Computed values

Q: What does SCAN0 give for Cd5HgSe4Te2 [P3m1, trigonal]?
A: The calculated band gap is 1.28 eV.

Task: estimate the HSE06 hybrid DFT result for TiNbRuAl5 intermetallic [P4/mmm, tetragonal].
Answer: calculated band gap 0.00 eV

Task: estimate the DFT (PBEsol) result for CaScZn4 intermetallic [Pmmm, orthorhombic] (+2% biaxial strain in the (001) plane, other dimensions held).
Answer: calculated band gap 0.00 eV

Q: What does MS-PBEl give for PdNiSn2 intermetallic [P4/mmm, tetragonal]?
A: The calculated band gap is 0.00 eV.